First-principles data

Calculations on an In atom (with a share of the trapped electrons; neighbours O at 2.15, 2.22, 2.23 and 2.23 Å; nearest metal Ga at 2.71 Å; 5.23 Å from the defect) at an O vacancy holding one H (charge -1; as H on metal; the missing O was bonded to 2 Ga and 1 Zn; nearest metals Zn at 1.7 Å, Ga at 1.7 Å, Ga at 2.9 Å, Ga at 3.5 Å and In at 3.8 Å) in reduced-density amorphous InGaZnO₄ (ρ = 4.75 g cm⁻³) with LAK ΔSCF on r2SCAN geometries (remark: not checked against measurements; a learned potential made the glass; metals trap two of the electrons, and in HSE06 such forms are almost never as stable as charge +1; without the cell's charged background, about 0.2 eV higher per unit of positive charge) yield a core-level In 3d binding-energy shift (relative to its element's mean in the defect-free film) of -0.55 eV.